Simulation summary

We ran DFT (r2SCAN) on rhombohedral Zr3MnFe8 intermetallic [R3m, No. 160] and found that its avg. Bader charge (Zr) is 1.38 e, its avg. Bader charge (Mn) is 0.26 e and its avg. Bader charge (Fe) is -0.55 e.
When orthorhombic lanthanum rhodium arsenide LaRh5As2 [Immm, No. 71] is calculated with DFT (r2SCAN), the ε1 at 633 nm is -1.3 and the imaginary part of the dielectric function at 633 nm is 24.